r2SCAN on r2SCAN+rVV10 geometries predicts that a vacuum-separated HfO₂ (001) slab containing 6 cation planes and constructed from the antipolar orthorhombic structure (space group Pbca) (indices based on a 10.0 × 5.2 × 5.0 Å cell, adsorbate-free, 1 La on the Hf sublattice with 1 H interstitials per 52 Å² cell, dopants in the second cation plane from the surface) (remark: the same calculation in r2SCAN+rVV10 missed its lab check; includes a move of the H to the surface; includes a rearrangement of a face with the dopants in the middle) has a segregation energy E_seg relative to the centre of the film (negative if favourable) of -1.114 eV per La.

r2SCAN-D4//ωB97X-D3(BJ) predicts that the reactant complex of the gas-phase protolysis NbCl5 + CH3CH2OH → Nb(CH3CH2O)Cl4 + HCl (singlet) (remark: not checked against measurements) has an enthalpy relative to the separated reactants at 298 K of -79.9 kJ mol⁻¹.

DD-PBE0 on HSE06 geometries predicts that a rhenium substitutional on aluminum (Re(Al)) in α-aluminium oxide (charge +1, spin 3/2, about C3 symmetry, nucleus: Al with 6 O at 1.84 to 1.99 Å, 3.56 Å from the atom with the most spin, mean of 3 alike) (remark: the isotropic part lacks core polarization) has a ²⁷Al isotropic hyperfine coupling constant of 4.19 MHz and a ²⁷Al dipolar hyperfine coupling b (A∥ = a_iso + 2b) of 0.73 MHz.

HISS + transition-state theory with r2SCAN prefactors gives H_i in a-In-Ga-Zn-O (In:Ga:Zn = 3:2:1) (S3 (174-atom structural model)) (remark: a learned potential made the glass; the activation energy is too high, to judge by measurements) a log10 of the Arrhenius prefactor of the diffusivity in cm²/s for charge +1 between 100 and 400 °C of -0.5.

LAK on r2SCAN geometries gives Zn₂SnO₄ (P₄₁₂₂) with Ce at 3.12% of the Zn positions and a dopant density of 7.7×10^20 cm^-3 (periodic supercell, dopant charge state q = 0, site next to 4 O, undoped r2SCAN cell parameters, SOC not included) (remark: not checked against measurements; the relaxation didn't fully converge; one dopant per cell can't show mixed charge states) a number of delocalised electrons contributed per dopant of 1.

RPBE ΔSCF on r2SCAN+rVV10 geometries gives an F atom (bonded to Ti; one of 2 alike) of intact adsorbed TiF4 on p(2×2)-O/Ir(111) (0.25 ML, fcc hollow) (areal coverage of 0.98 per square nanometer) (remark: its lab check passed, but had no case like this; partly dissociated, with a bond stretched by over 18%; a bond of the surface opens) an EB(F 1s) (EF = 0, calibrated to one experimental line) of 683.07 eV.

harmonic transition-state theory on rev-vdW-DF2 predicts that the step Ru(acac)3* → Ru(acac)2* + acac* on the (0001) face of ruthenium precovered by 3.1 C₂H₅ adsorbates per nm² (1.59 nm² cell, acac: acetylacetonate) (remark: this method missed its lab check on clean surfaces' barriers; a lower path may have been missed; only an estimate, as no saddle converged; may be too fast, as any rise to the separated fragments isn't counted) has a log10 of the forward rate coefficient in s⁻¹ at 200 °C of -1.8, a log10 of the forward rate coefficient in s⁻¹ at 300 °C of 0.9 and a log10 of the forward rate coefficient in s⁻¹ at 400 °C of 2.8.

ωB97M-V/SMD//B3LYP-D4 predicts that the first intermediate in the aqueous cleavage of the Si-P bond of SiH2(OH)-PH2 (a cluster model of phosphorus-doped silicon) by HF with H3O⁺ (3 further explicit waters, etchant at 1 mol/L, its parts already together, associative path; at this point: adduct) has a Si-P Wiberg bond order (bond to the leaving group) of 0.94, an IAO charge on the central Si atom of 1.06 e, an IAO charge on the leaving P of -0.16 e and a Wiberg bond index of the newly formed Si–F bond of 0.51.

r2SCAN gives an In atom (bonded to 6 O; 3.71 Å from the defect) at interstitial H (charge -1; as H on metal; nearest metals Ga at 1.6 Å, Ga at 1.9 Å, Ga at 2.6 Å, Ga at 2.9 Å and Ga at 3.0 Å) in amorphous oxide of In and Ga in the atomic ratio 1:5 (remark: such values missed their lab check, which had only other elements; a learned potential made the glass; usually not the lowest form at this charge; the sign means little, as η is near 1) a quadrupole coupling constant C_Q of ¹¹⁵In of -267 MHz and a quadrupolar asymmetry parameter ηQ of 0.92.

harmonic transition-state theory on r2SCAN+rVV10//rev-vdW-DF2 predicts that the reaction SiH3CH3* → CH3* + SiH3* on Si-terminated PtSi(011) (axes b < a < c) precovered with 17.7 Pt per nm² (1.58 nm² cell) (remark: the same calculation in rev-vdW-DF2 missed its lab check on clean surfaces' barriers; a bond is so stretched that an adsorbate may be little more than its pieces; only an estimate, as no saddle converged) has a log10 of the site-normalized backward rate constant in s⁻¹ at unit coverages, 300 °C of -5.0.

HSE06 band edges on the r2SCAN+rVV10 line-up predicts that the Mo(110)/wz-Al₀.₆₇Sc₀.₃₃N(0001)/Mo(110) heterostructure under short-circuit conditions (8 cation planes thick, ordered alloy with zigzag chains of the rarer cation, bcc Mo strained to fit the film, abrupt single-domain model, with Ta in place of the metal of the electrode's first plane at its top interface, polarized away from the top interface) (remark: this method missed its lab check) has a conduction-band offset from the electrode Fermi level (P away from the interface) of 1.09 eV, an electron barrier Φe at the interface with positive bound polarization charge of 1.81 eV, an EF − EV at the interface that the polarisation points away from of 3.19 eV and a Schottky barrier for holes ΦBp (P toward the contact) of 2.47 eV.

r2SCAN predicts that Hf₀.₅Zr₀.₅O₂ + 12.5 at.% La + 6.25 at.% Mo (cation basis), orthorhombic Pbca, antipolar (zero pressure, one Hf₁₃Zr₁₃La₄Mo₂O₆₄ SQS) (remark: not checked against measurements) has a shortest pseudocubic lattice parameter of 5.117 Å, an intermediate pseudo-cubic cell parameter of 5.157 Å and a largest pseudocubic lattice parameter of 5.312 Å.